DFT results

According to SevenNet-l3i5 (machine-learned potential), TiAu2In intermetallic [#123] (remark: doubtful: it relaxed to a cell whose proportions differ from the given one's by over 8%; without LO-TO splitting) has a highest-frequency Γ mode without LO–TO splitting of 251 1/cm.

According to MACE-MPA-0 (machine-learned potential), the sodium scandium iron oxide Na2ScFeO4 [#10] (remark: without LO-TO splitting) has a highest-frequency Γ mode without LO–TO splitting of 534 1/cm.

At the DFT-PBEsol level, the yttrium lutetium aluminum nitride Y3Lu3Al2N [#42] (remark: without LO-TO splitting) shows a highest-frequency Γ mode without LO–TO splitting of 426 1/cm.

At the optB88-vdW level, TiPt2Al intermetallic [#123] ((001)-plane biaxial strain: -3%) (remark: without LO-TO splitting) shows a highest-frequency Γ mode without LO–TO splitting of 343 1/cm.

At the MACE-MPA-0 (machine-learned potential) level, PbZnSSe [#8] (remark: without LO-TO splitting) shows a highest-frequency Γ mode without LO–TO splitting of 282 1/cm.

At the SevenNet-l3i5 (machine-learned potential) level, the scandium manganese silicide ScMnSi [#129] (remark: without LO-TO splitting) shows a highest-frequency Γ mode without LO–TO splitting of 359 1/cm.

At the PET-OMat-S (machine-learned potential) level, Ti3NbCN3 [#38] (remark: without LO-TO splitting) shows a highest-frequency Γ mode without LO–TO splitting of 676 1/cm.

According to DFT-PBEsol, the calcium iron oxide Ca6Fe2O [#225] (remark: without LO-TO splitting) has a highest-frequency Γ mode without LO–TO splitting of 311 1/cm.

According to MACE-MPA-0 (machine-learned potential), the copper indium tin oxide CuInSn2O6 [#146] (remark: without LO-TO splitting) has a highest-frequency Γ mode without LO–TO splitting of 565 1/cm.

According to WC, the strontium gold phosphide Sr2AuP [#160] (remark: without LO-TO splitting) has a highest-frequency Γ mode without LO–TO splitting of 228 1/cm.

According to MACE-MPA-0 (machine-learned potential), Zr5Zn intermetallic [#123] (remark: without LO-TO splitting) has a highest-frequency Γ mode without LO–TO splitting of 156 1/cm.

According to MACE-MPA-0 (machine-learned potential), the cesium sodium manganese hydride Cs2NaMnH6 [#164] (remark: without LO-TO splitting) has a highest-frequency Γ mode without LO–TO splitting of 1438 1/cm.